Relaxed structures from a DFT study of these cases:
- an O vacancy with added NH near the interface of orthorhombic Hf0.5Zr0.5O2(100) on amorphous SiO2
- an O vacancy near the interface of orthorhombic Hf0.5Zr0.5O2(100) on amorphous SiO2

They can include metastable forms and reference structures, such as a clean host or a free molecule. Learned potentials proposed many of the starting structures, and made any amorphous part.

A periodic cell (HHf25NO173Si37Zr25, charge +4), relaxed in r2SCAN:
262
Lattice="11.3069 0 0 0.0483 11.343 0 0 0 25.8547" pbc="T T T"
O 11.173 10.235 0.017
O 2.819 5.974 0.11
O 6.721 0.994 0.159
O 9.288 1.789 0.246
O 4.912 7.634 0.196
O 7.235 8.784 0.247
O 0.301 6.708 0.281
O 4.837 4.022 0.422
O 2.428 10.884 0.363
Zr 2.435 1.781 0.902
Zr 9.108 4.029 0.89
Hf 1.063 4.905 0.887
Hf 3.526 9.25 1.021
Zr 11.278 8.543 1.127
Zr 4.618 5.802 1.193
Hf 5.915 2.693 1.341
Zr 6.828 10.629 1.262
Hf 10.464 0.544 1.409
Hf 8.213 7.324 1.356
O 8.799 10.661 1.747
O 4.255 1.499 1.78
O 10.913 3.602 1.809
O 6.568 6.111 1.833
O 1.835 8.38 1.875
O 7.705 3.234 2.417
O 2.043 3.332 2.439
O 5.33 10.025 2.428
O 0.938 1.011 2.471
O 9.912 7.846 2.517
O 3.26 5.514 2.628
O 8.896 5.525 2.55
O 4.158 7.859 2.627
O 11.039 10.158 2.687
O 6.504 0.943 2.759
O 0.719 6.035 2.912
O 5.317 3.878 3.044
O 7.488 8.59 2.961
O 9.796 1.535 3.119
O 3.008 10.643 3.052
Zr 4.6 0.43 3.588
Zr 0.28 2.761 3.576
Zr 7.061 5.016 3.586
Zr 2.418 7.256 3.555
Zr 9.266 9.613 3.67
Hf 10.311 6.216 3.947
Hf 5.639 8.517 3.919
Hf 7.969 1.727 4
Hf 3.445 3.987 3.956
Hf 1.249 10.808 3.97
O 3.502 1.889 4.492
O 10.349 4.149 4.514
O 5.832 6.45 4.45
O 1.243 8.716 4.498
O 8.12 11.015 4.564
O 9.595 8 5.011
O 0.515 1.202 5.084
O 7.322 3.461 5.067
O 2.777 5.723 5.077
O 5.074 10.266 5.059
O 1.686 3.471 5.211
O 8.472 5.733 5.169
O 3.943 8.012 5.24
O 10.702 10.3 5.324
O 6.2 1.202 5.365
O 4.693 4.141 5.724
O 0.187 6.436 5.705
O 6.976 8.739 5.657
O 9.181 1.907 5.806
O 2.465 10.996 5.755
Zr 9.133 3.988 6.23
Zr 4.607 6.249 6.19
Zr 0.086 8.542 6.237
Zr 2.333 1.72 6.251
Zr 6.877 10.793 6.253
Hf 8.156 7.331 6.484
Hf 10.382 0.526 6.644
Hf 5.894 2.787 6.633
Hf 1.403 5.051 6.57
Hf 3.676 9.609 6.574
O 6.451 6.127 7.087
O 1.949 8.475 7.115
O 4.171 1.64 7.248
O 10.963 3.922 7.193
O 8.655 10.763 7.298
O 3.177 5.575 7.639
O 9.888 7.893 7.594
O 0.847 1.051 7.691
O 5.444 10.145 7.726
O 7.662 3.35 7.75
O 8.823 5.59 7.784
O 4.33 7.894 7.824
O 2.021 3.317 7.882
O 11.028 10.157 7.957
O 6.546 1.079 8.077
O 7.528 8.38 8.249
O 0.811 6.209 8.327
O 5.317 3.888 8.414
O 3.091 10.696 8.418
O 9.775 1.708 8.524
Zr 6.98 5.155 8.832
Zr 2.541 7.376 8.774
Zr 0.195 2.824 8.892
Zr 9.132 9.629 8.938
Zr 4.732 0.545 8.99
Hf 10.255 6.311 9.045
Hf 3.504 3.941 9.2
Hf 5.745 8.59 9.182
Hf 1.227 10.822 9.185
Hf 7.906 1.919 9.382
O 5.706 6.532 9.692
O 1.351 8.764 9.694
O 3.579 1.937 9.927
O 10.454 4.336 9.903
O 9.742 8.013 10.112
O 2.805 5.725 10.166
O 8.474 0.037 10.281
O 0.56 1.205 10.293
O 8.443 5.918 10.339
O 1.703 3.405 10.539
O 7.295 3.654 10.479
O 3.909 8.093 10.511
O 5.244 10.255 10.468
O 7.456 9.149 10.554
O 10.837 10.281 10.574
O 6.218 1.303 10.695
O 4.651 4.26 11.05
O 0.105 6.519 11.009
O 2.623 11.042 11.062
O 9.216 2.29 11.289
Zr 0.215 8.516 11.391
Hf 10.194 0.603 11.534
Zr 9.066 4.33 11.549
Hf 1.331 5.098 11.496
Zr 4.482 6.295 11.452
Zr 2.338 1.602 11.62
Hf 8.293 7.592 11.591
Zr 6.857 10.878 11.687
Hf 3.605 9.531 11.991
O 6.428 6.652 12.072
Hf 5.92 3.053 12.168
O 1.864 8.688 12.355
O 10.99 4.145 12.516
O 4.148 1.756 12.716
O 2.587 6.19 12.705
O 9.765 8.505 12.686
O 0.675 0.668 12.801
O 8.89 6.019 12.946
O 7.11 8.852 13.03
O 9.159 10.979 12.96
O 5.003 10.654 13.089
O 7.465 4.086 13.216
O 4.576 7.874 13.16
O 6.526 1.256 13.25
O 2.014 3.707 13.324
Si 6.153 7.612 13.421
O 4.786 4.061 13.616
N 1.765 0.543 13.692
Si 5.037 0.799 13.756
Si 9.625 9.675 13.835
Si 0.458 4.077 13.931
O 2.296 10.546 13.965
Si 7.884 5.436 14.126
Si 2.116 6.425 14.293
O 11.199 9.678 14.27
Si 3.398 4.006 14.391
O 0.654 5.635 14.372
O 6.739 6.568 14.531
H 1.407 0.854 14.602
O 11.174 2.881 14.75
O 1.973 7.928 14.812
Si 1.357 9.423 14.886
O 3.127 5.458 15.092
O 8.697 9.481 15.115
O 4.744 0.989 15.337
O 3.005 2.822 15.421
O 8.714 5.181 15.482
O 0.181 0.577 15.93
Si 10.99 2.092 16.154
Si 4.152 2.149 16.366
O 9.431 2.03 16.48
O 9.584 7.491 16.494
O 1.363 9.77 16.457
O 5.15 3.411 16.588
Si 8.973 8.988 16.648
Si 9.381 5.914 16.805
O 10.765 5.139 17.121
Si 0.228 10.751 17.099
O 0.58 2.841 17.246
O 10.121 9.976 17.235
O 7.519 3.321 17.526
O 7.58 9.061 17.466
O 3.626 1.628 17.802
Si 8.729 2.366 17.909
Si 6.037 3.775 17.907
Si 11.133 3.943 18.177
O 8.562 5.768 18.156
O 6.042 5.336 18.337
O 0.508 0.176 18.466
O 8.258 0.987 18.565
O 9.821 3.194 18.783
Si 6.934 8.956 18.979
O 5.529 2.811 19.088
Si 7.328 5.949 19.168
O 5.316 8.999 19.174
Si 4.188 1.944 19.333
O 0.82 4.381 19.321
O 7.332 7.504 19.547
O 1.301 6.945 19.665
O 0.557 9.42 19.845
O 7.559 10.154 19.847
Si 8.382 0.154 19.949
O 4.58 0.564 20.045
Si 0.193 10.972 19.969
O 9.944 11.107 20.245
O 3.255 2.754 20.39
Si 1.229 5.498 20.385
O 7.519 5.09 20.514
Si 1.46 8.3 20.538
O 2.99 8.81 20.518
Si 4.595 8.807 20.637
O 2.683 5.206 20.99
O 0.933 0.423 21.107
O 7.915 1.123 21.123
O 5.111 4.377 21.25
O 5.098 7.45 21.361
Si 3.584 3.968 21.456
Si 4.64 0.199 21.637
O 0.171 5.548 21.609
O 5.067 9.983 21.648
Si 6.6 4.658 21.778
O 0.842 8.04 22.022
O 3.222 0.425 22.322
O 5.689 1.129 22.44
Si 7.189 1.722 22.403
O 7.218 3.325 22.417
Si 1.654 0.638 22.526
Si 0.356 6.67 22.767
O 6.487 5.834 22.883
Si 5.418 7.048 22.893
O 3.363 3.68 23.041
O 1.369 2.113 23.135
O 10.313 6.712 23.646
O 1.212 10.899 23.647
O 8.023 1.307 23.741
O 4.059 6.674 23.671
O 6.111 8.277 23.715
O 1.55 6.298 23.779
Si 2.497 2.817 24.097
Si 2.766 6.941 24.627
O 3.302 1.692 24.933
Si 7.906 1.817 25.241
Si 10.149 6.376 25.227
O 2.601 8.462 25.171
Si 5.854 8.67 25.232
Si 1.127 11.063 25.23
O 1.862 3.534 25.467
O 10.663 4.722 25.485
O 7.419 3.322 25.629
O 5.187 10.085 25.663
O 0.586 1.185 25.786
O 8.615 5.823 25.796
O 9.65 7.928 25.828

A periodic cell (HHf25NO173Si37Zr25, charge +3, net moment 1 μB), relaxed in r2SCAN:
262
Lattice="11.3069 0 0 0.0483 11.343 0 0 0 25.8547" pbc="T T T"
O 11.176 10.246 0.021
O 2.836 5.982 0.13
O 6.726 1.009 0.158
O 4.924 7.635 0.202
O 7.244 8.797 0.245
O 9.294 1.81 0.26
O 0.308 6.724 0.3
O 4.847 4.042 0.418
O 2.43 10.891 0.366
Zr 2.434 1.794 0.915
Zr 9.111 4.051 0.903
Hf 1.071 4.915 0.899
Hf 3.533 9.26 1.027
Zr 11.281 8.562 1.143
Zr 4.627 5.808 1.219
Hf 5.917 2.709 1.345
Zr 6.832 10.642 1.264
Hf 10.466 0.558 1.418
Hf 8.218 7.342 1.364
O 8.803 10.678 1.744
O 4.257 1.518 1.78
O 10.915 3.619 1.816
O 6.579 6.127 1.836
O 1.841 8.396 1.876
O 7.704 3.252 2.42
O 2.039 3.352 2.433
O 5.325 10.042 2.421
O 0.938 1.028 2.478
O 9.912 7.863 2.527
O 3.251 5.532 2.642
O 8.899 5.542 2.554
O 4.158 7.873 2.628
O 11.04 10.175 2.691
O 6.505 0.96 2.752
O 0.717 6.052 2.923
O 5.311 3.909 3.033
O 7.486 8.613 2.955
O 9.798 1.55 3.125
O 3.006 10.66 3.059
Zr 4.601 0.449 3.596
Zr 0.279 2.777 3.589
Zr 7.062 5.035 3.595
Zr 2.417 7.276 3.567
Zr 9.268 9.629 3.683
Hf 5.639 8.536 3.922
Hf 7.968 1.74 4.006
Hf 3.438 4.006 3.968
Hf 10.31 6.234 3.962
Hf 1.249 10.824 3.983
O 5.826 6.467 4.445
O 3.486 1.908 4.478
O 10.338 4.161 4.516
O 1.236 8.729 4.5
O 8.112 11.03 4.551
O 9.589 8.018 5.017
O 5.067 10.281 5.05
O 0.509 1.22 5.097
O 7.319 3.476 5.066
O 2.767 5.745 5.091
O 1.679 3.493 5.207
O 8.467 5.751 5.169
O 3.942 8.028 5.237
O 6.197 1.218 5.34
O 10.703 10.318 5.323
O 6.972 8.755 5.646
O 4.688 4.163 5.714
O 0.174 6.444 5.714
O 9.172 1.914 5.822
O 2.452 11.009 5.76
Zr 9.123 4.003 6.237
Zr 4.601 6.274 6.2
Zr 2.327 1.739 6.264
Zr 0.081 8.56 6.256
Zr 6.871 10.81 6.256
Hf 8.143 7.35 6.496
Hf 5.881 2.797 6.624
Hf 1.397 5.07 6.587
Hf 3.663 9.62 6.579
Hf 10.379 0.531 6.666
O 6.443 6.148 7.077
O 1.947 8.471 7.108
O 4.173 1.632 7.189
O 10.957 3.914 7.195
O 8.664 10.754 7.265
O 9.882 7.893 7.597
O 0.847 1.063 7.728
O 7.656 3.359 7.746
O 3.179 5.593 7.653
O 5.429 10.153 7.697
O 8.807 5.603 7.778
O 4.322 7.911 7.828
O 2.023 3.334 7.865
O 11.037 10.158 7.943
O 6.539 1.085 8.029
O 7.51 8.41 8.248
O 0.802 6.21 8.337
O 5.308 3.902 8.395
O 3.077 10.695 8.422
O 9.775 1.673 8.577
Zr 6.967 5.177 8.843
Zr 2.546 7.408 8.808
Zr 0.194 2.831 8.9
Zr 9.126 9.62 8.93
Zr 4.752 0.537 8.968
Hf 10.241 6.295 9.056
Hf 3.497 4.005 9.192
Hf 5.718 8.615 9.217
Hf 1.233 10.816 9.225
Hf 7.857 1.95 9.373
O 5.697 6.544 9.69
O 1.322 8.766 9.679
O 3.58 1.958 9.824
O 10.365 4.293 9.854
O 9.71 7.997 10.114
O 2.776 5.773 10.18
O 8.399 11.335 10.169
O 8.427 5.915 10.343
O 0.547 1.213 10.391
O 5.279 10.327 10.385
O 1.697 3.461 10.49
O 7.229 3.706 10.462
O 3.918 8.134 10.545
O 10.788 10.257 10.519
O 7.395 9.083 10.613
O 6.184 1.35 10.676
O 0.058 6.462 11.018
O 4.579 4.251 11.066
O 2.562 11.02 11.116
O 9.038 2.271 11.247
Hf 10.064 0.597 11.391
Zr 0.168 8.487 11.382
Zr 2.427 1.669 11.519
Zr 9.046 4.309 11.536
Zr 4.462 6.35 11.46
Hf 1.351 5.117 11.552
Hf 8.273 7.56 11.636
Zr 6.817 10.868 11.669
O 6.415 6.568 12.102
Hf 5.91 3.058 12.168
O 1.811 8.462 12.32
Hf 3.461 9.55 12.273
O 10.989 3.976 12.437
O 2.682 6.118 12.741
O 9.795 8.419 12.714
O 4.067 1.643 12.763
O 9.105 10.866 12.849
O 8.892 5.957 12.957
O 7.16 8.723 13.114
O 5.136 10.622 13.08
N 11.289 0.81 13.151
O 1.207 1.223 13.176
O 6.503 1.297 13.23
O 7.469 4.031 13.223
O 4.59 7.829 13.2
O 2.031 3.668 13.296
Si 6.156 7.521 13.465
O 4.773 3.955 13.654
Si 5.053 0.759 13.778
Si 9.711 9.65 13.8
Si 0.45 3.972 13.859
O 2.67 10.128 14.038
H 11.028 0.573 14.11
Si 7.892 5.367 14.14
O 0.619 5.571 14.154
O 11.317 9.687 14.17
Si 2.092 6.332 14.297
Si 3.369 3.913 14.402
O 6.719 6.454 14.569
Si 1.51 9.36 14.842
O 11.143 2.958 14.86
O 1.841 7.759 14.899
O 3.041 5.335 15.135
O 8.82 9.521 15.116
O 4.81 0.951 15.365
O 2.987 2.72 15.421
O 8.746 5.135 15.485
O 0.195 0.559 15.936
Si 11.038 2.07 16.208
Si 4.149 2.091 16.367
O 1.403 9.727 16.419
O 9.469 1.99 16.525
O 9.601 7.468 16.472
O 5.115 3.385 16.593
Si 9.042 8.985 16.642
Si 9.409 5.893 16.791
O 10.793 5.124 17.131
Si 0.303 10.709 17.069
O 0.598 2.803 17.335
O 10.189 9.941 17.274
O 7.636 9.064 17.45
O 7.511 3.31 17.48
O 3.649 1.584 17.821
Si 8.719 2.368 17.909
Si 6.031 3.76 17.882
O 8.577 5.752 18.138
Si 11.127 3.935 18.206
O 6.049 5.324 18.312
O 0.628 0.11 18.447
O 8.197 1.015 18.587
O 9.792 3.21 18.798
Si 6.984 8.954 18.96
O 5.544 2.813 19.088
Si 7.337 5.934 19.138
O 5.366 9.027 19.177
Si 4.211 1.933 19.337
O 0.794 4.389 19.362
O 7.342 7.489 19.52
O 1.33 6.952 19.693
O 7.645 10.121 19.847
Si 8.409 0.16 19.943
O 0.538 9.407 19.921
Si 0.245 10.978 19.948
O 4.618 0.568 20.072
O 9.999 11.203 20.181
O 3.271 2.742 20.395
Si 1.234 5.505 20.407
O 7.523 5.085 20.492
O 3.022 8.84 20.499
Si 1.497 8.308 20.564
Si 4.63 8.825 20.63
O 2.687 5.193 21.005
O 0.978 0.429 21.098
O 7.931 1.071 21.158
O 5.12 4.375 21.248
O 5.109 7.459 21.358
Si 3.596 3.957 21.459
O 0.181 5.567 21.635
Si 4.666 0.202 21.66
O 5.101 9.988 21.66
Si 6.612 4.656 21.76
O 0.93 8.034 22.067
O 3.246 0.414 22.347
Si 7.209 1.718 22.413
O 7.24 3.322 22.392
Si 1.675 0.641 22.526
O 5.706 1.135 22.472
Si 0.392 6.677 22.797
O 6.502 5.834 22.865
Si 5.43 7.047 22.888
O 3.386 3.673 23.048
O 1.389 2.118 23.133
O 1.214 10.911 23.65
O 4.073 6.669 23.67
O 10.342 6.744 23.663
O 6.123 8.27 23.719
O 8.047 1.327 23.754
O 1.57 6.271 23.814
Si 2.509 2.822 24.105
Si 2.79 6.938 24.64
O 3.307 1.698 24.946
Si 10.162 6.395 25.242
O 2.622 8.463 25.169
Si 5.861 8.671 25.235
Si 1.129 11.076 25.235
Si 7.915 1.836 25.253
O 1.869 3.545 25.47
O 10.671 4.739 25.493
O 7.425 3.34 25.633
O 5.192 10.089 25.658
O 0.589 1.196 25.79
O 8.624 5.842 25.8
O 9.659 7.946 25.838

A periodic cell (HHf25NO173Si37Zr25, charge +3, net moment 1 μB), relaxed in r2SCAN:
262
Lattice="11.3069 0 0 0.0483 11.343 0 0 0 25.8547" pbc="T T T"
O 11.179 10.259 0.02
O 2.836 5.997 0.13
O 6.721 1.034 0.158
O 4.924 7.649 0.207
O 7.244 8.815 0.245
O 9.293 1.838 0.268
O 0.31 6.744 0.293
O 4.848 4.066 0.407
O 2.433 10.908 0.361
Zr 2.43 1.813 0.908
Zr 9.105 4.077 0.904
Hf 1.07 4.933 0.887
Hf 3.537 9.28 1.026
Zr 11.28 8.577 1.146
Zr 4.626 5.825 1.226
Hf 5.911 2.735 1.341
Zr 6.828 10.663 1.258
Hf 10.465 0.576 1.412
Hf 8.217 7.365 1.367
O 8.798 10.698 1.742
O 4.253 1.544 1.771
O 10.911 3.649 1.808
O 6.576 6.155 1.838
O 1.843 8.418 1.871
O 7.696 3.279 2.417
O 2.034 3.378 2.422
O 5.322 10.061 2.411
O 0.936 1.052 2.46
O 9.908 7.888 2.53
O 3.241 5.557 2.642
O 8.892 5.569 2.558
O 4.156 7.896 2.636
O 6.498 0.982 2.748
O 11.036 10.197 2.689
O 0.71 6.084 2.921
O 5.302 3.947 3.022
O 7.484 8.635 2.962
O 3.006 10.685 3.043
O 9.792 1.577 3.111
Zr 4.598 0.472 3.592
Zr 0.271 2.808 3.578
Zr 7.056 5.067 3.601
Zr 2.413 7.296 3.568
Zr 9.263 9.655 3.687
Hf 5.639 8.559 3.927
Hf 7.962 1.77 3.998
Hf 3.432 4.035 3.969
Hf 10.305 6.261 3.965
Hf 1.251 10.847 3.971
O 3.486 1.939 4.463
O 10.33 4.194 4.504
O 5.823 6.493 4.455
O 1.24 8.754 4.5
O 8.114 11.06 4.554
O 9.582 8.047 5.028
O 5.068 10.305 5.04
O 0.507 1.244 5.057
O 7.311 3.509 5.059
O 2.762 5.772 5.094
O 1.672 3.522 5.203
O 8.461 5.788 5.187
O 3.94 8.051 5.249
O 6.189 1.249 5.338
O 10.708 10.338 5.319
O 4.688 4.198 5.712
O 0.174 6.477 5.713
O 6.967 8.78 5.664
O 2.463 11.038 5.742
O 9.171 1.958 5.791
Zr 2.31 1.765 6.247
Zr 9.121 4.04 6.239
Zr 4.593 6.299 6.215
Zr 0.081 8.58 6.249
Zr 6.865 10.842 6.266
Hf 8.138 7.387 6.523
Hf 10.366 0.572 6.633
Hf 5.882 2.833 6.619
Hf 1.388 5.097 6.595
Hf 3.66 9.644 6.58
O 6.435 6.195 7.103
O 1.937 8.507 7.125
O 4.157 1.689 7.186
O 10.954 3.949 7.169
O 8.666 10.791 7.261
O 9.884 7.929 7.617
O 0.833 1.086 7.653
O 7.646 3.397 7.737
O 3.167 5.615 7.661
O 5.412 10.187 7.682
O 8.796 5.641 7.802
O 4.306 7.939 7.848
O 2.01 3.357 7.872
O 11.027 10.19 7.947
O 6.545 1.111 8.01
O 0.784 6.239 8.345
O 7.521 8.489 8.296
O 5.291 3.915 8.41
O 3.07 10.744 8.415
O 9.759 1.718 8.498
Zr 2.534 7.416 8.816
Zr 4.72 0.603 8.935
Zr 0.19 2.851 8.885
Zr 6.957 5.201 8.863
Zr 9.182 9.678 8.93
Hf 10.219 6.35 9.085
Hf 3.478 3.986 9.223
Hf 5.716 8.648 9.23
Hf 1.228 10.837 9.2
Hf 7.893 1.962 9.341
O 5.69 6.569 9.705
O 1.315 8.781 9.695
O 10.364 4.328 9.847
O 3.513 1.945 9.88
O 0.556 1.214 10.216
O 2.763 5.775 10.195
O 9.676 8.061 10.16
O 8.423 11.334 10.198
O 5.229 10.398 10.328
O 8.42 5.951 10.369
O 1.666 3.466 10.52
O 7.255 3.705 10.451
O 6.171 1.398 10.622
O 3.92 8.149 10.578
O 10.809 10.308 10.563
O 7.246 9.055 10.759
O 0.038 6.492 11.027
O 4.595 4.253 11.067
O 9.093 2.266 11.206
O 2.498 10.988 11.209
Zr 0.176 8.517 11.4
Hf 10.164 0.645 11.501
Zr 9.033 4.322 11.522
Hf 1.316 5.125 11.55
Zr 4.467 6.346 11.466
Zr 2.337 1.626 11.614
Zr 6.759 10.954 11.571
Hf 8.261 7.58 11.729
O 6.411 6.482 12.134
Hf 5.894 3.045 12.155
Hf 3.469 9.498 12.286
O 10.96 3.987 12.437
O 1.815 8.409 12.36
N 0.513 1.158 12.749
O 4.1 1.599 12.743
O 2.675 6.035 12.775
O 9.826 8.473 12.757
O 8.874 5.931 12.99
O 9.325 10.969 12.98
O 5.163 10.568 13.051
O 6.528 1.242 13.172
O 7.49 3.958 13.218
O 4.596 7.752 13.225
O 1.996 3.544 13.309
O 7.229 8.532 13.307
Si 6.148 7.384 13.532
Si 5.083 0.707 13.75
O 1.405 0.884 13.681
O 4.758 3.882 13.659
Si 0.417 3.908 13.853
Si 9.832 9.691 13.867
O 2.784 9.995 14.125
Si 7.887 5.284 14.158
O 0.616 5.488 14.198
O 0.133 9.683 14.213
Si 2.096 6.232 14.33
Si 3.354 3.809 14.403
H 0.988 0.555 14.557
O 6.642 6.263 14.618
O 11.088 2.859 14.818
Si 1.594 9.25 14.896
O 1.858 7.648 14.968
O 3.026 5.215 15.161
O 8.914 9.557 15.162
O 4.869 0.898 15.343
O 2.998 2.604 15.421
O 8.774 5.082 15.489
O 0.276 0.508 15.911
Si 11.016 2.004 16.189
Si 4.192 2.019 16.358
O 9.472 1.828 16.546
O 9.606 7.438 16.474
O 1.484 9.675 16.462
O 5.122 3.339 16.573
Si 9.089 8.969 16.665
Si 9.423 5.86 16.787
O 10.811 5.097 17.125
Si 0.372 10.654 17.086
O 0.579 2.768 17.292
O 10.265 9.893 17.308
O 7.527 3.256 17.421
O 7.686 9.069 17.475
O 3.703 1.513 17.814
Si 6.054 3.721 17.849
Si 8.707 2.299 17.899
O 8.601 5.707 18.139
Si 11.122 3.895 18.187
O 6.077 5.283 18.282
O 0.683 0.108 18.435
O 8.138 0.988 18.617
O 9.787 3.157 18.763
Si 7.013 8.931 18.974
O 5.578 2.784 19.069
Si 7.352 5.896 19.126
O 5.394 9.016 19.185
Si 4.25 1.899 19.33
O 0.769 4.343 19.363
O 7.353 7.451 19.502
O 1.301 6.921 19.673
O 0.562 9.4 19.897
O 7.679 10.074 19.891
Si 0.273 10.972 19.933
Si 8.418 0.13 19.96
O 4.662 0.547 20.084
O 10.024 11.209 20.122
O 3.295 2.717 20.365
Si 1.219 5.474 20.394
O 7.529 5.056 20.485
Si 1.5 8.278 20.538
O 3.034 8.784 20.463
Si 4.639 8.796 20.627
O 2.684 5.165 20.964
O 0.987 0.418 21.095
O 7.973 1.027 21.195
O 5.121 4.364 21.224
Si 3.599 3.938 21.431
O 5.129 7.437 21.358
O 0.188 5.546 21.64
Si 4.677 0.178 21.672
O 5.076 9.957 21.673
Si 6.611 4.634 21.752
O 0.93 8.02 22.041
O 3.253 0.423 22.339
Si 7.225 1.692 22.426
O 7.231 3.295 22.378
Si 1.682 0.642 22.525
O 5.73 1.09 22.49
Si 0.397 6.671 22.79
O 6.503 5.808 22.863
Si 5.442 7.03 22.892
O 3.384 3.667 23.02
O 1.387 2.12 23.12
O 1.221 10.914 23.647
O 4.08 6.668 23.672
O 10.348 6.757 23.656
O 6.139 8.251 23.724
O 8.065 1.331 23.771
O 1.578 6.28 23.809
Si 2.505 2.831 24.092
Si 2.796 6.95 24.639
O 3.304 1.713 24.936
Si 10.161 6.416 25.237
O 2.631 8.476 25.161
Si 5.864 8.679 25.233
Si 1.131 11.088 25.232
Si 7.916 1.858 25.261
O 1.864 3.564 25.451
O 10.665 4.761 25.485
O 7.425 3.363 25.628
O 5.195 10.1 25.642
O 0.586 1.21 25.777
O 8.621 5.866 25.799
O 9.66 7.965 25.836
